Computed values

DFT-r2SCAN predicts that YAgS2 (yttrium silver sulfide) [C2/m] has a calculated smallest direct gap of 2.403 eV. HISS predicts that ordered CdS0.6Te0.4 [Imm2] has a calculated smallest direct gap of 1.433 eV and a hole mass (harmonic mean over directions) of 0.439 m_e. N12-SX gives Cs2F4H2Si(010) [C2/m] (5.9 Å film) a calculated smallest direct gap of 5.090 eV. In experiments on bulk Al2S3 (P61), the band gap is 4.1 eV. TM predicts that the (100) surface of Al2S3 (aluminum sulfide) [C2/m] (7.4 Å film) has a calculated smallest direct gap of 1.899 eV. HSE06+D3 gives a 2D form of BiSe2 (bismuth selenide) [C2/m] (1 layer) a calculated smallest direct gap of 2.096 eV. HISS+SOC predicts that ordered Sn0.25Ge0.75Se0.75Te0.25(11-20) [R3m] (6.1 Å film) has a calculated smallest direct gap of 1.423 eV. In experiments on PbS (rocksalt, Fm-3m), the smallest direct gap is 0.41 eV (300 K, direct). DFT-r2SCAN gives PbS (lead sulfide) [P21/m] a calculated smallest direct gap of 1.226 eV. DFT-HSE06 predicts that the (001) surface of KLiCu2Cl4 [I222] (16.0 Å film) has a calculated smallest direct gap of 3.832 eV.